r²SCAN predicts that PrAu2Si2 in I4/mmm, no. 139 has a 450 nm reflectance of 51 %, a 550 nm reflectance of 49 %, a 633 nm reflectance of 50 % and a 650 nm reflectance of 50 %.

r²SCAN gives YCo$_2$SiC in Cmcm, #63 a 450 nm reflectance of 48 %, a 550 nm reflectance of 50 %, a 633 nm reflectance of 54 % and a 650 nm reflectance of 54 %.

r²SCAN predicts that the lanthanum scandium palladium silicide La$_2$ScPd$_4$Si$_3$ in P$\bar{4}$m2, #115 has a 450 nm reflectance of 43 %, a 550 nm reflectance of 44 %, a 633 nm reflectance of 47 % and a 650 nm reflectance of 47 %.

r²SCAN gives La3Ir2Pd2Sn4 in Immm a 450 nm reflectance of 42 %, a 550 nm reflectance of 43 %, a 633 nm reflectance of 45 % and a 650 nm reflectance of 45 %.

r²SCAN predicts that ReIr$_2$ intermetallic in Cmcm, #63 has a 450 nm reflectance of 62 %, a 550 nm reflectance of 60 %, a 633 nm reflectance of 61 % and a 650 nm reflectance of 61 %.

r²SCAN predicts that La2Pd9Al in Cmmm has a 450 nm reflectance of 55 %, a 550 nm reflectance of 58 %, a 633 nm reflectance of 61 % and a 650 nm reflectance of 61 %.

r2SCAN+rVV10 predicts that the platinum rhodium telluride PtRh$_2$Te$_6$ in P$\bar{3}$1m, #162 has a 450 nm reflectance of 58 %, a 550 nm reflectance of 57 %, a 633 nm reflectance of 56 % and a 650 nm reflectance of 57 %.

r²SCAN predicts that Ca3Ni2Rh2As4 in P-3m1 has a 450 nm reflectance of 41 %, a 550 nm reflectance of 51 %, a 633 nm reflectance of 42 % and a 650 nm reflectance of 41 %.

r²SCAN gives ordered Hf$_{0.8}$Zr$_{0.2}$C in I4/m, #87 a 450 nm reflectance of 39 %, a 550 nm reflectance of 43 %, a 633 nm reflectance of 45 % and a 650 nm reflectance of 46 %.

r²SCAN predicts that Sc4RuRh3 in I4/mmm has a 450 nm reflectance of 34 %, a 550 nm reflectance of 42 %, a 633 nm reflectance of 57 % and a 650 nm reflectance of 59 %.

r²SCAN gives SrCaMgZn in P4mm a 450 nm reflectance of 61 %, a 550 nm reflectance of 61 %, a 633 nm reflectance of 57 % and a 650 nm reflectance of 59 %.

r²SCAN predicts that Pd$_6$Cu$_2$In intermetallic in C2/m, #12 has a 450 nm reflectance of 60 %, a 550 nm reflectance of 64 %, a 633 nm reflectance of 66 % and a 650 nm reflectance of 67 %.

r²SCAN predicts that SrRh$_2$Zn$_2$ intermetallic in I4/mmm, #139 has a 450 nm reflectance of 56 %, a 550 nm reflectance of 57 %, a 633 nm reflectance of 57 % and a 650 nm reflectance of 57 %.

r²SCAN gives the gold selenide AuSe$_2$ in P2$_1$/m, #11 a 450 nm reflectance of 48 %, a 550 nm reflectance of 50 %, a 633 nm reflectance of 48 % and a 650 nm reflectance of 47 %.

r2SCAN+rVV10 gives the potassium uranium sulfide KUS$_2$ in R$\bar{3}$m, #166 a 450 nm reflectance of 13 %, a 550 nm reflectance of 9 %, a 633 nm reflectance of 10 % and a 650 nm reflectance of 12 %.

r²SCAN predicts that Sc3Cu2Au in P-3m1 has a 450 nm reflectance of 29 %, a 550 nm reflectance of 31 %, a 633 nm reflectance of 49 % and a 650 nm reflectance of 51 %.